Calculated properties

crystal	case	method	remark	zero-point energy contribution to the sublimation enthalpy [kJ/mol]
the sublimation Nb2(OiPr)8(OMe)2(s) → Nb2(OiPr)8(OMe)2(g)	molecular crystal, space group P-1, 1 formula unit per primitive cell, hypothetical packing copied from the Ta analogue	rev-vdW-DF2	this method missed its lab check on differences between like compounds	-1.8
solid Hg(SiMe3)2	molecular crystal, space group Ccce, 4 formula units per primitive cell	rev-vdW-DF2	this method missed its lab check on differences between like compounds	-2.5
solid Pt(C10H5F7NO)2 (C10H5F7NO has SMILES [O-]C(=Cc1ccccn1)C(F)(F)C(F)(F)C(F)(F)F)	molecular crystal, SG P21/c, 2 f.u./primitive cell, hypothetical packing modeled on the Pd analog	rev-vdW-DF2	this method missed its lab check on differences between like compounds	-2.3
the sublimation Ti2(dmae)4(C2H4O2)2(s) → Ti2(dmae)4(C2H4O2)2(g) (C2H4O2 has SMILES [O-]CC[O-])	molecular crystal, space group P-1, 1 formula unit per primitive cell	rev-vdW-DF2	this method missed its lab check on differences between like compounds	-3.5
sublimation Ag2(thd)2(PEt3)2(s) → Ag2(thd)2(PEt3)2(g)	crystal of discrete molecules packed in P-1, 2 f.u. in the primitive cell	rev-vdW-DF2	this method missed its lab check on differences between like compounds	-1.7